Calculations on ScRhSe in #216 with r2SCAN+rVV10 yield an E_f of -1.2 eV per atom.
Calculations on NaLiTe in #62 with r2SCAN+rVV10 yield an E_f of -1.2 eV per atom.
Calculations on LaScS3 in #62 with PBE yield an E_f of -2.1 eV per atom.
With r2SCAN+rVV10, we obtain for CsAgC4Cl2 in #11 an E_f of -0.7 eV per atom.
With r2SCAN, we obtain for Re2P in Pnma (no spin) an E_f of -0.3 eV per atom.
With r2SCAN, we obtain for beta-V2N in #162 an E_f of -1.1 eV per atom. When it is measured, the formation enthalpy is -264.5 kJ/mol (298 K).
With r2SCAN, we obtain for Tl3VO4 in #44 an E_f of -1.7 eV per atom.
Calculations on Th(PO2F2)(PO4) in #14 with r2SCAN+rVV10 yield an E_f of -3.1 eV per atom.